monoclinic ZrTa2O7 (space group Cm)
functional: r2SCAN+rVV10
mean atomic volume: 14.1 Å³ per atom

orthorhombic molybdenum monocarbide (MoC) (space group Amm2), (102) face
functional: r2SCAN
specific surface energy: 3.46 J m⁻²

trigonal RaMnFe4O8 (space group P31c)
functional: r2SCAN+U
formation enthalpy: -1.92 eV atom⁻¹

rhombohedral Co5Pd3 (space group R-3m)
functional: r2SCAN
remark: the magnetic order is undecided
total magnetic moment per atom: 1.30 Bohr magnetons per atom

monoclinic TiRu2P3 (space group P21/c), no spin
functional: r2SCAN+rVV10
ρ_calc: 6.87 g/cm3
energy of cohesion: 5.66 eV atom⁻¹
density of states at the Fermi level: 0.197 per eV per atom

hexagonal SrMgIn2O5 (space group P-6m2)
functional: r2SCAN
formation enthalpy: -2.21 eV atom⁻¹

tetragonal Ir2SiO6 (space group P4222)
functional: r2SCAN
remark: the magnetic order is undecided
total magnetic moment per atom: 0.02 Bohr magnetons per atom

orthorhombic LiBaSr2Sc2GaAs2O5 (space group Cmme)
functional: HSE06, with r2SCAN's spin-orbit correction
computed cell absorber Eg: 1.89 eV

monoclinic TiO (space group C2/m)
functional: r2SCAN+U
max. atomic moment: 0.74 Bohr magnetons
μ_0M_s: 0.00 T

Ca2Mg3CdNiS7 (space group R3m)
functional: r2SCAN
total magnetic moment per atom: 0.00 Bohr magnetons per atom

CrFeGe (space group I4/mmm)
functional: r2SCAN
total magnetic moment per atom: 0.00 Bohr magnetons per atom

Cd4TeSe3 (space group R3m)
functional: r2SCAN+rVV10
computed band gap Eg: 0.48 eV